Within r²SCAN, GeSi2N4 [Cc, No. 9] (remark: doubtful: it includes the strain energy of another functional's geometry) is found to have a formation energy of -0.86 eV/atom.
VCuKN2 [P-4m2, No. 115] was studied in GGA-PBEsol, where its volume equals 15.0 Å³/atom.
Si5Ge7 [Cm, No. 8] was studied in HSE03 (remark: doubtful: the step to a band edge, which was taken from another method's bands, may not hold here), where its calculated smallest direct gap equals 0.683 eV.
Within PET-OMat-S (machine-learned potential), TaRu3 [Pm-3m] (remark: without LO-TO splitting) is found to have a highest zone-center phonon of 188 cm-1.
A nanosheet of CrOCl was studied in GGA-PBE, where its ionization potential equals 5.47 eV.
Al4Sb3As [P-43m, No. 215] was studied in GGA-PBE, where its density equals 4.009 g/cm³, its mean distance to the nearest neighbour equals 2.592 Å, its lattice constant a equals 6.101 Å and its mean distance from the Sb site to its 4 nearest neighbours equals 2.677 Å.
Within PET-OMat-S (machine-learned potential), B6P [R-3m] (at 1.5 GPa) (remark: without LO-TO splitting) is found to have a highest zone-center phonon of 1044 cm-1.
YPt3B [R-3m] was studied in DFT-LDA, where its formation energy equals -0.75 eV/atom.
Cu2H2OS [Pm, No. 6] (under uniaxial strain of -2.4% in the [010] direction, other dimensions fixed) was studied in GGA-PBE, where its energy relative to the unstrained cell equals 2.407 meV/atom and its uniaxial stress, positive in tension equals -2.417 GPa.
Within MACE-MPA-0 (machine-learned potential), Cr2VHf4N7 [C2/m, No. 12] is found to have a bulk modulus of 221 GPa.
PtAgCuAl [Pmmm] (+3.6% uniaxial strain along [001]) was studied in GGA-PBE, where its density of states within about 0.2 eV of the Fermi level equals 0.375 states/eV per atom, its energy relative to the unstrained cell equals 7.171 meV/atom and its uniaxial stress, positive in tension equals 4.024 GPa.
Mg2Pb2S3Se [P3m1, No. 156] was studied in GGA-PBEsol, where its hole mass (harmonic mean over directions) equals 1.142 m_e.